First-principles data

Crystal, Symmetry, Functional, Result
Cu4Ni15Fe, "P4/mmm, No. 123", r²SCAN, ρ × λ (worst axis) 10.2 ×10⁻¹⁶ Ω m²; current spin polarization 66 %
Sc4BiTe2Se, "P2/m, No. 10", r²SCAN, ρ × λ (worst axis) 30.7 ×10⁻¹⁶ Ω m²
InAu6SrSb2, "Cmcm, No. 63", r²SCAN, ρ × λ (worst axis) 67.4 ×10⁻¹⁶ Ω m²
Ca5Ge2Si, "I4/mcm, No. 140", r²SCAN, ρ × λ (worst axis) 191 ×10⁻¹⁶ Ω m²
YLaS2, "R-3m, No. 166", r²SCAN, ρ × λ (worst axis) 13.3 ×10⁻¹⁶ Ω m²
Au3Cu4Ge, "P4/mmm, No. 123", r²SCAN, ρ × λ (worst axis) 11.5 ×10⁻¹⁶ Ω m²
Sc5HfC4, C2/m, r²SCAN, ρ × λ (worst axis) 107 ×10⁻¹⁶ Ω m²; current spin polarization 8 %
La2MgRu2, C2/c, r²SCAN, ρ × λ (worst axis) 81.6 ×10⁻¹⁶ Ω m²
Cu9LaSr2, "R-3m, No. 166", r²SCAN, ρ × λ (worst axis) 18.6 ×10⁻¹⁶ Ω m²
NiHf2Sb, "P21/m, No. 11", r²SCAN, ρ × λ (worst axis) 32.3 ×10⁻¹⁶ Ω m²; current spin polarization 0.0 %
RuTa4, "I4/m, No. 87", r²SCAN, ρ × λ (worst axis) 13.9 ×10⁻¹⁶ Ω m²
IrRh5Ti2, "Amm2, No. 38", r²SCAN, ρ × λ (worst axis) 10.0 ×10⁻¹⁶ Ω m²
IrNb2B2, "P4/mbm, No. 127", r²SCAN, ρ × λ (worst axis) 13.5 ×10⁻¹⁶ Ω m²
ZnCuSr6, "Amm2, No. 38", r²SCAN, ρ × λ (worst axis) 44.6 ×10⁻¹⁶ Ω m²; current spin polarization 10 %
BaNi2Cu3, Cmcm, r²SCAN, ρ × λ (worst axis) 35.0 ×10⁻¹⁶ Ω m²
PdTi7, "I4/mmm, No. 139", r²SCAN, ρ × λ (worst axis) 25.5 ×10⁻¹⁶ Ω m²
Sc4PN2, "Cmcm, No. 63", r²SCAN, ρ × λ (worst axis) 34.3 ×10⁻¹⁶ Ω m²; current spin polarization 28 %
Ti2Co2Ni, Cmcm, r²SCAN, ρ × λ (worst axis) 53.7 ×10⁻¹⁶ Ω m²; current spin polarization -9 %
Co5Ga3, Cmmm, r²SCAN, ρ × λ (worst axis) 17.2 ×10⁻¹⁶ Ω m²; current spin polarization 97 %
HgTlNa2Cl6, "R3, No. 146", r2SCAN+rVV10, ρ × λ (worst axis) 114 ×10⁻¹⁶ Ω m²
Fe2YSiP, "I4mm, No. 107", r²SCAN, ρ × λ (worst axis) 31.1 ×10⁻¹⁶ Ω m²
AlIn2Pd3Zr3, "Amm2, No. 38", r²SCAN, ρ × λ (worst axis) 210 ×10⁻¹⁶ Ω m²
Pd5HfMg4, "P4/mmm, No. 123", r²SCAN, ρ × λ (worst axis) 11.0 ×10⁻¹⁶ Ω m²
ZnTi6Sb2, "P-62m, No. 189", r²SCAN, ρ × λ (worst axis) 67.3 ×10⁻¹⁶ Ω m²